We ran B2GP-PLYP-D3(BJ)//ωB97X-D3(BJ) on the gas-phase dissociative electron attachment e⁻ + Si(NC4H8) → Si⁻ + NC4H8 (ligand: pyrrolidino) (remark: not checked against measurements) and found that its thermochemical threshold at 0 K is 2.64 eV. When O⁻ production by DEA to gas-phase NbO$_2$ with NbO as the neutral fragment is calculated with ωB97M-V//ωB97X-D3(BJ) (remark: not checked against measurements; unsure, as CCSD(T) disagrees), the thermochemical threshold at 0 K is 4.90 eV. We ran r2SCAN-D4//ωB97X-D3(BJ) on the gas-phase dissociative electron attachment e⁻ + HfCpCl3 → HfCpCl2⁻ + Cl (remark: not checked against measurements; a ground state's spin is unsure) and found that its thermochemical threshold at 0 K is 4.37 eV. We ran B2GP-PLYP-D3(BJ)//ωB97X-D3(BJ) on the gas-phase dissociative ionization e⁻ + HfH → Hf⁺ + H + 2 e⁻ (remark: not checked against measurements; includes a large, rough spin-orbit shift; an atom's spin-orbit lowering may be too small) and found that its thermochemical threshold at 0 K is 9.14 eV. We ran ωB97M-V//ωB97X-D3(BJ) on the gas-phase dissociative ionization e⁻ + TeCl(OiPr) → TeCl + OiPr⁺ (rearranged) + 2 e⁻ (remark: not checked against measurements) and found that its thermochemical threshold at 0 K is 7.81 eV. When the gas-phase EI fragmentation pathway ScBr$_2$(NH$_2$) + e⁻ → ScBr(NH$_2$) + Br⁺ + 2e⁻ is calculated with B2GP-PLYP-D3(BJ)//ωB97X-D3(BJ) (remark: not checked against measurements), the thermochemical threshold at 0 K is 16.42 eV. When the gas-phase dissociative electron attachment e⁻ + Sc(SiMe3)Cl2 → Sc(SiMe3)Cl⁻ + Cl is calculated with PBE0-D3(BJ)//ωB97X-D3(BJ) (remark: not checked against measurements; a ground state's spin is unsure), the thermochemical threshold at 0 K is 4.05 eV. When the gas-phase dissociative electron attachment e⁻ + La(vinyl)Cl2 → La(vinyl)Cl + Cl⁻ is calculated with B2GP-PLYP-D3(BJ)//ωB97X-D3(BJ) (remark: not checked against measurements), the thermochemical threshold at 0 K is 1.84 eV. We ran r2SCAN-D4//ωB97X-D3(BJ) on the gas-phase dissociative ionization e⁻ + TaF5 → TaF4 + F⁺ + 2 e⁻ (remark: not checked against measurements) and found that its thermochemical threshold at 0 K is 23.62 eV. When the gas-phase dissociative electron attachment e⁻ + Sn(SH)3 → Sn(SH)2⁻ + SH is calculated with r2SCAN-D4//ωB97X-D3(BJ) (remark: not checked against measurements), the thermochemical threshold at 0 K is 0.14 eV. When the reaction InH$_2$I(g) + e⁻ → InHI⁻(g) + H(g) is calculated with CCSD(T)//ωB97X-D3(BJ) (remark: not checked against measurements), the thermochemical threshold at 0 K is 0.52 eV. We ran ωB97M-V//ωB97X-D3(BJ) on H⁻ production by DEA to gas-phase BH$_2$(NCO) with BH(NCO) as the neutral fragment (remark: not checked against measurements) and found that its thermochemical threshold at 0 K is 3.63 eV. When the gas-phase dissociative electron attachment e⁻ + ZnEt(tBu) → ZnEt + tBu⁻ is calculated with ωB97M-V//ωB97X-D3(BJ) (remark: not checked against measurements), the thermochemical threshold at 0 K is 2.62 eV. When the gas-phase dissociative electron attachment e⁻ + SiMe2(OH)2 → SiMe(OH)2⁻ + CH3 is calculated with PBE0-D3(BJ)//ωB97X-D3(BJ) (remark: not checked against measurements), the thermochemical threshold at 0 K is 2.98 eV. When the gas-phase dissociative electron attachment e⁻ + MnCl(CO)3 → Mn(CO)3⁻ + Cl is calculated with r2SCAN-D4//ωB97X-D3(BJ) (remark: not checked against measurements; the double hybrid and the other functionals disagree; a ground state's spin is unsure), the thermochemical threshold at 0 K is 2.69 eV. We ran PBE0-D3(BJ)//ωB97X-D3(BJ) on the gas-phase dissociative ionization e⁻ + B(O)Me → BMe⁺ + O + 2 e⁻ (remark: not checked against measurements) and found that its thermochemical threshold at 0 K is 17.80 eV. We ran B2GP-PLYP-D3(BJ)//ωB97X-D3(BJ) on the gas-phase ion-pair formation e⁻ + SiH3Me → SiH2Me⁺ + H⁻ + e⁻ (remark: not checked against measurements) and found that its thermochemical threshold at 0 K is 10.62 eV. When the gas-phase dissociative electron attachment e⁻ + MoO2(NEtMe) → MoO2⁻ + NEtMe is calculated with ωB97M-V//ωB97X-D3(BJ) (remark: not checked against measurements), the thermochemical threshold at 0 K is 1.74 eV. We ran PBE0-D3(BJ)//ωB97X-D3(BJ) on the gas-phase dissociative electron attachment e⁻ + TaMe2 → TaMe + CH3⁻ (remark: not checked against measurements) and found that its thermochemical threshold at 0 K is 3.21 eV. When the gas-phase EI fragmentation pathway NH$_2$Cl + e⁻ → NHCl + H⁺ + 2e⁻ is calculated with PBE0-D3(BJ)//ωB97X-D3(BJ) (remark: not checked against measurements), the thermochemical threshold at 0 K is 17.35 eV. When formation of a rearranged CF$_3$CFCF$_2$CF$_2$CF$_3$⁺ ion via e⁻ + C$_5$F$_{12}$ → CF$_3$CFCF$_2$CF$_2$CF$_3$⁺ + F + 2e⁻ in the gas phase (parent molecule: perfluoropentane) is calculated with PBE0-D3(BJ)//ωB97X-D3(BJ), the thermochemical threshold at 0 K is 14.00 eV. When the gas-phase dissociative ionization e⁻ + InMe2(OCH2CF3) → InMe(OCH2CF3)⁺ + CH3 + 2 e⁻ is calculated with ωB97M-V//ωB97X-D3(BJ) (remark: not checked against measurements), the thermochemical threshold at 0 K is 9.29 eV. We ran r2SCAN-D4//ωB97X-D3(BJ) on the gas-phase dissociative ionization e⁻ + GaMe(iPr) → GaMe⁺ + iPr + 2 e⁻ (remark: not checked against measurements) and found that its thermochemical threshold at 0 K is 8.73 eV. We ran B2GP-PLYP-D3(BJ)//ωB97X-D3(BJ) on the gas-phase dissociative electron attachment e⁻ + CMe4 → CH2tBu⁻ + H (parent molecule: neopentane) (remark: not checked against measurements) and found that its thermochemical threshold at 0 K is 4.23 eV.